{"formula": "α-In2Se3-like monolayer In2Te3", "case": "uniform polarization reversal at fixed lattice", "xc": "HSE06 on r2SCAN+rVV10 geometries", "remark": "not checked against measurements; may be much lower on another path; not at this method's own saddle", "switching barrier [meV per 5-atom cell]": 99.98}
{"formula": "an α-In2Se3-type monolayer of Ga2SSe2 (S-Ga-Se-Ga-Se from the bottom)", "case": "the polar form is the one with its fourfold metal below, uniform polarization reversal at fixed lattice", "xc": "DFT (r2SCAN)", "remark": "not checked against measurements", "E_b (polar → reversed) [meV per 5-atom cell]": 76.72, "barrier for switching back from the reversed form [meV per 5-atom cell]": 46.49}